First-principles data

β-ZrF4(100) surface, ligand transfer F* + SiCl4 → Cl* + SiFCl3, which hands Cl to a top Zr atom (originally bonded to 6 F; already with 2 Cl in place of as many F), 1.54 nm² cell
functional: HSE06-D3(BJ)//r2SCAN+rVV10
remark: not checked against measurements; includes a rearrangement after desorption; other bonds change too
desorption energy of the volatile product: -0.53 eV

Si0.5Ge0.5(100) fully covered by OH–Si–Ge–H dimers, with the adsorbates on alternating sides of the row, etch step (*Ge)2(*GeH)Si(OH) + HF(g) + HF(g) → (*Ge)(*GeH)SiF(OH) + *GeH + HF(g) (HF breaking the Si-Ge back bond, with a second HF as the proton's relay), at the Si that starts bonded to O at 1.66, Ge at 2.39, Ge at 2.39 and Ge at 2.46 Å, whose 2.39 Å bond breaks, 1.22 nm² cell
functional: RPBE//r2SCAN+rVV10
remark: not checked against measurements; a better way to the gas may need less; one random arrangement of the alloy
desorption energy E_des of the volatile product: 0.01 eV

pristine bixbyite In2O3(111), etch step *OH + *OH → *O + H2O(g) (H2O forming from OH and a neighbouring OH; once the site has reacted with 2 HCl), 1.78 nm² cell
functional: RPBE//r2SCAN+rVV10
remark: not checked against measurements; a better way to the gas may need less; the product is barely a minimum
desorption energy E_des of the volatile product: 0.59 eV

W(110) whose terrace holds 0.9 Cl atoms per nm², etch step *WCl2 + *Cl → WCl3(g) (the W is an adatom, and takes Cl from the terrace), 1.13 nm² cell
functional: rev-vdW-DF2//r2SCAN+rVV10
remark: not checked against measurements; its electronic state is in doubt; the open-shell product is less sure
desorption energy of the volatile product: 5.75 eV

β-Si3N4(0001) surface with 6.0 F atoms and 6.0 NH groups per nm², etch step (*N)2(*NH)SiF + HF(g) + HF(g) → (*N)(*NH)SiF2 + *NH + HF(g) (HF breaking the Si-N back bond (to *N), with a second HF as the proton's relay), 1.50 nm² cell
functional: HSE06-D3(BJ)//r2SCAN+rVV10
remark: not checked against measurements; a better way to the gas may need less; the product has a lower form
desorption energy E_des of the volatile product: 0.28 eV

Ge(100)-(2×1), with one H on each dimer atom, etch step (*Ge)GeBr3 + Br(g) → *Ge• + GeBr4(g) (Br• breaking the last Ge-Ge back bond; once the site has reacted with 2 HBr), 1.28 nm² cell
functional: HSE06-D3(BJ)//r2SCAN+rVV10
remark: not checked against measurements; a structure isn't fully relaxed; its electronic state is in doubt
desorption energy of the volatile product: 0.71 eV

dried amorphous SiO2, with strained, exposed Si and 1.4 free OH per nm², reaction O-H* + Si2Cl6 → O-Si(SiCl3)Cl2* + HCl (first ligand exchange; SiCl3 = trichlorosilyl), 1.45 nm² cell
functional: rev-vdW-DF2//r2SCAN+rVV10
remark: not checked against measurements; includes a rearrangement after desorption; one patch of a glass that a learned potential made
E_des of the gas-phase product: -0.27 eV

amorphous HfO2 surface with an OH density of 6.7 nm⁻², etch step *Hf + *OH + HCl(g) → *Hf-Cl + H2O(g) (HCl turning OH into H2O), 1.19 nm² cell
functional: ωB97M-V//r2SCAN+rVV10
remark: not checked against measurements; a better way to the gas may need less; one patch of a glass that a learned potential made
desorption energy of the volatile product: 1.19 eV

pristine β-Mo2N(001), etch step *NH2 + *NH → *N + NH3(g) (NH3 forming from NH2 and a neighbouring NH; once the site has reacted with 3 HBr), 1.44 nm² cell
functional: RPBE//r2SCAN+rVV10
remark: not checked against measurements; its electronic state is in doubt; other bonds change too; r2SCAN+rVV10's magnetism here may be an artefact; the surface is metastable, as it has a lower form
desorption energy of the volatile product: 0.48 eV

clean MgO(100) surface, etch step *Mg + *OH + HBr(g) → *Mg-Br + H2O(g) (HBr turning OH into H2O; once the site has reacted with 1 HBr), 1.41 nm² cell
functional: r2SCAN+rVV10
remark: not checked against measurements; includes a rearrangement after desorption
desorption energy E_des of the volatile product: 0.28 eV

Ru(10-10) whose terrace holds 1.1 Br atoms per nm², etch step *RuBr + *Br → RuBr2(g) (the Ru is an adatom, and takes Br from the terrace), 0.92 nm² cell
functional: rev-vdW-DF2//r2SCAN+rVV10
remark: not checked against measurements; a structure isn't fully relaxed; its electronic state is in doubt; r2SCAN+rVV10's magnetism here may be an artefact; the open-shell product is less sure
desorption energy of the volatile product: 6.73 eV

otherwise clean InSb(110), reaction C2H5* → H* + C2H4(g) (β-hydride elimination; the group's β H atom goes to a surface Sb atom that is three or more bonds from its site) at two bonded surface atoms (In-C2H5 and bare Sb), 1.80 nm² cell
functional: rev-vdW-DF2//r2SCAN+rVV10
remark: not checked against measurements
desorption energy of the gas-phase product: 0.10 eV

Si(111) with one H bonded to every outermost Si atom, etch step (*Si)SiI3 + I(g) → *Si• + SiI4(g) (I• breaking the last Si-Si back bond; once the site has reacted with 2 HI), 1.15 nm² cell
functional: HSE06-D3(BJ)//r2SCAN+rVV10 with a ωB97M-V cluster correction
remark: not checked against measurements; other bonds change too; the path was followed in a higher electronic state
desorption energy of the volatile product: 0.66 eV

InF3 (01-12), ligand transfer F* + Si(CH3)3(NMe2) → NMe2* + SiF(CH3)3, which hands NMe2 to a top In atom (originally bonded to 6 F), 1.17 nm² cell
functional: RPBE//r2SCAN+rVV10
remark: not checked against measurements; includes a rearrangement after desorption
desorption energy of the volatile product: -0.69 eV